DFT results

[PBEsol, with HSE06's band energies] ordered W₀.₅Mo₀.₅SeS (P-6m2), carriers: holes: μh (best axis, full matrix elements) = 1400 cm²/Vs, in-plane hole mobility (basal plane) = 1400 cm²/Vs, μp ∥ c (uniaxial crystal) = 70 cm²/Vs, weighted hole mobility μ(m*_DOS/me)^(3/2) = 760 cm²/Vs, hole transport lifetime τtr = 330 fs, abs(S) at nh = 10¹⁸ cm⁻³ (same model) = 430 μV/K
[PBEsol, with HSE06's band energies] GaGeAsS (P-6m2), carriers: holes: μh (best axis, full matrix elements) = 630 cm²/Vs, in-plane hole mobility (basal plane) = 120 cm²/Vs, μp ∥ c (uniaxial crystal) = 630 cm²/Vs, weighted hole mobility μ(m*_DOS/me)^(3/2) = 120 cm²/Vs, hole transport lifetime τtr = 60 fs, abs(S) at nh = 10¹⁸ cm⁻³ (same model) = 370 μV/K
[PBEsol, with HSE06's band energies] MgAl2Si4C6 (P-3m1), carriers: holes: μh (best axis, full matrix elements) = 17 cm²/Vs, hole mobility perpendicular to the c axis in a tetragonal, trigonal or hexagonal crystal = 17 cm²/Vs, μp ∥ c (uniaxial crystal) = 0.0 cm²/Vs, weighted hole mobility μ(m*_DOS/me)^(3/2) = 140 cm²/Vs, hole transport lifetime τtr = 18 fs, abs(S) at nh = 10¹⁸ cm⁻³ (same model) = 620 μV/K
[PBEsol, with HSE06's band energies] ScNiAs (F-43m), carriers: holes: μh (best axis, full matrix elements) = 670 cm²/Vs, weighted hole mobility μ(m*_DOS/me)^(3/2) = 280 cm²/Vs, hole transport lifetime τtr = 140 fs, abs(S) at nh = 10¹⁸ cm⁻³ (same model) = 380 μV/K, percentage of hole resistivity due to acoustic phonon scattering (rounded to the nearest 5%) = 15 %, hole DOS effective mass from the HSE06 band structure = 0.55 m_0
[PBEsol, with HSE06's band energies] InTe (Pnnm), carriers: holes: μh (best axis, full matrix elements) = 160 cm²/Vs, weighted hole mobility μ(m*_DOS/me)^(3/2) = 87 cm²/Vs, hole transport lifetime τtr = 40 fs, abs(S) at nh = 10¹⁸ cm⁻³ (same model) = 430 μV/K, percentage of hole resistivity due to acoustic phonon scattering (rounded to the nearest 5%) = 5 %, hole DOS effective mass from the HSE06 band structure = 0.69 m_0
[PBEsol, with HSE06's band energies] ordered BeTe₀.₈S₀.₂ (I-4), carriers: holes: μh (best axis, full matrix elements) = 340 cm²/Vs, hole mobility perpendicular to the c axis in a tetragonal, trigonal or hexagonal crystal = 340 cm²/Vs, μp ∥ c (uniaxial crystal) = 290 cm²/Vs, weighted hole mobility μ(m*_DOS/me)^(3/2) = 120 cm²/Vs, hole transport lifetime τtr = 110 fs, abs(S) at nh = 10¹⁸ cm⁻³ (same model) = 370 μV/K
[PBEsol, with HSE06's band energies] TmAgGeTe₃ (P3m1), carriers: holes: μh (best axis, full matrix elements) = 86 cm²/Vs, hole mobility perpendicular to the c axis in a tetragonal, trigonal or hexagonal crystal = 86 cm²/Vs, μp ∥ c (uniaxial crystal) = 58 cm²/Vs, weighted hole mobility μ(m*_DOS/me)^(3/2) = 150 cm²/Vs, hole transport lifetime τtr = 15 fs, abs(S) at nh = 10¹⁸ cm⁻³ (same model) = 510 μV/K
[PBEsol, with HSE06's band energies] ordered W₀.₅Mo₀.₅S₂ (P-6m2), carriers: holes: μh (best axis, full matrix elements) = 1000 cm²/Vs, in-plane hole mobility (basal plane) = 1000 cm²/Vs, μp ∥ c (uniaxial crystal) = 440 cm²/Vs, weighted hole mobility μ(m*_DOS/me)^(3/2) = 380 cm²/Vs, hole transport lifetime τtr = 290 fs, abs(S) at nh = 10¹⁸ cm⁻³ (same model) = 370 μV/K
[PBEsol, with HSE06's band energies] BeSiSb₂ (I-42d), carriers: holes: μh (best axis, full matrix elements) = 1600 cm²/Vs, hole mobility perpendicular to the c axis in a tetragonal, trigonal or hexagonal crystal = 1600 cm²/Vs, μp ∥ c (uniaxial crystal) = 1500 cm²/Vs, weighted hole mobility μ(m*_DOS/me)^(3/2) = 400 cm²/Vs, hole transport lifetime τtr = 260 fs, abs(S) at nh = 10¹⁸ cm⁻³ (same model) = 330 μV/K
[PBEsol, with HSE06's band energies] LiAlSi₂C₃ (Cmc2₁), carriers: holes: μh (best axis, full matrix elements) = 590 cm²/Vs, weighted hole mobility μ(m*_DOS/me)^(3/2) = 270 cm²/Vs, hole transport lifetime τtr = 84 fs, abs(S) at nh = 10¹⁸ cm⁻³ (same model) = 430 μV/K, percentage of hole resistivity due to acoustic phonon scattering (rounded to the nearest 5%) = 30 %, hole DOS effective mass from the HSE06 band structure = 1.00 m_0
[PBEsol, with HSE06's band energies] WTe2 (P63/mmc), carriers: holes: μh (best axis, full matrix elements) = 330 cm²/Vs, in-plane hole mobility (basal plane) = 330 cm²/Vs, μp ∥ c (uniaxial crystal) = 180 cm²/Vs, weighted hole mobility μ(m*_DOS/me)^(3/2) = 320 cm²/Vs, hole transport lifetime τtr = 110 fs, abs(S) at nh = 10¹⁸ cm⁻³ (same model) = 470 μV/K
[PBEsol, with HSE06's band energies] Y₃Au₃Bi₄ (I-43d), carriers: holes: μh (best axis, full matrix elements) = 23 cm²/Vs, weighted hole mobility μ(m*_DOS/me)^(3/2) = 200 cm²/Vs, hole transport lifetime τtr = 15 fs, abs(S) at nh = 10¹⁸ cm⁻³ (same model) = 620 μV/K, percentage of hole resistivity due to acoustic phonon scattering (rounded to the nearest 5%) = 5 %, hole DOS effective mass from the HSE06 band structure = 4.23 m_0